Simulation summary

With DFT-r2SCAN, we obtain for ThPt<sub>2</sub>O<sub>6</sub> in P-31m, trigonal (non-spin-polarized) a density of 10.05 g/cm³ and a cohesive energy of 5.58 eV/atom.
Calculations on PbNi<sub>6</sub>Y<sub>12</sub> in Im-3, cubic with DFT-PBEsol yield a density of 6.07 g/cm³ and a states at Fermi level of 1.11 per eV per atom.
With r2SCAN+rVV10, we obtain for Cu3TaTe4 in P-43m a density of 7.12 g/cm³, an energy above competing phases of -70 meV/atom and a cohesive energy of 4.14 eV/atom.
With DFT-r2SCAN, we obtain for Ga<sub>2</sub>ZnSiAs<sub>4</sub> in I-42m, tetragonal a density of 5.00 g/cm³, an energy above competing phases of 1 meV/atom and a cohesive energy of 3.28 eV/atom.
Calculations on MnYCsSe<sub>3</sub> in Cmcm, orthorhombic with DFT-r2SCAN yield a density of 4.56 g/cm³, an energy above competing phases of -9 meV/atom and a cohesive energy of 4.30 eV/atom.
With DFT-r2SCAN, we obtain for AlCoFe<sub>6</sub> in P4/mmm, tetragonal a density of 7.37 g/cm³, an energy above competing phases of 23 meV/atom, a cohesive energy of 4.68 eV/atom and a states at Fermi level of 0.39 per eV per atom.
Measurements on In2O3 (Ia-3) find a cohesive energy of 4.49 eV per atom. Measurements on In2O3 (cubic, Ia-3) find a density of 7.18 g/cm³ (298 K). Calculations on In<sub>2</sub>O<sub>3</sub> in Pbcn, orthorhombic with r2SCAN+rVV10 yield a density of 7.54 g/cm³, an energy above competing phases of 28 meV/atom and a cohesive energy of 4.65 eV/atom.
In the lab, CdCsBr3 (P63/mmc) shows a density of 4.77 g/cm³ (hexagonal). With r2SCAN+U, we obtain for CdCsBr<sub>3</sub> in P6<sub>3</sub>/mmc, hexagonal a density of 4.56 g/cm³ and an energy above competing phases of -18 meV/atom.
With DFT-r2SCAN, we obtain for Sn<sub>2</sub>Cu<sub>2</sub>Sm in P4/nmm, tetragonal a density of 8.32 g/cm³, an energy above competing phases of 4 meV/atom and a states at Fermi level of 0.31 per eV per atom.
With DFT-r2SCAN, we obtain for Ba3Nb4O12 in Im-3m a density of 6.09 g/cm³, an energy above competing phases of 11 meV/atom, a cohesive energy of 6.58 eV/atom and a states at Fermi level of 0.20 per eV per atom.
As measured, Bi2CuO4 (P4/ncc) has a density of 8.5 g/cm³ (kusachiite). Calculations on Bi2CuO4 in P4/ncc with DFT-r2SCAN yield a density of 8.58 g/cm³, an energy above competing phases of -25 meV/atom and a cohesive energy of 3.99 eV/atom.
With DFT-r2SCAN, we obtain for NiHf<sub>4</sub>Si in P4/mcc, tetragonal a density of 12.16 g/cm³, an energy above competing phases of 40 meV/atom, a cohesive energy of 6.32 eV/atom and a states at Fermi level of 0.73 per eV per atom.
Calculations on NaGd4S5 in I4/m with DFT-r2SCAN yield a density of 6.14 g/cm³, an energy above competing phases of 5 meV/atom, a cohesive energy of 5.39 eV/atom and a states at Fermi level of 0.35 per eV per atom.
Calculations on MnCrB<sub>3</sub> in Cmcm, orthorhombic with DFT-PBEsol yield a density of 6.10 g/cm³, an energy above competing phases of 15 meV/atom and a states at Fermi level of 0.42 per eV per atom.
With DFT-r2SCAN, we obtain for CoBaRbH<sub>6</sub> in F-43m, cubic a density of 3.79 g/cm³, an energy above competing phases of -33 meV/atom and a cohesive energy of 2.83 eV/atom.
Calculations on CuLiTe in F-43m, cubic with DFT-r2SCAN yield a density of 5.48 g/cm³ and a cohesive energy of 3.14 eV/atom.